Computed values

With r²SCAN+rVV10, we obtain for rock-salt MgO with 1 Nb for Mg and 3 Li for Mg in 16 formula units (lowest arrangement found, stress-free, space group Fmm2) (remark: not checked against measurements) a mean distance between lithium and its coordinating neighbours of 2.143 Å, a minimum Li bond distance d_min of 2.039 Å, an ECN of Li of 5.7, a largest Li displacement magnitude u_max from ideal positions of 0.15 Å, a mean distance between magnesium and its coordinating neighbours of 2.087 Å and a minimum Mg bond distance d_min of 2.007 Å.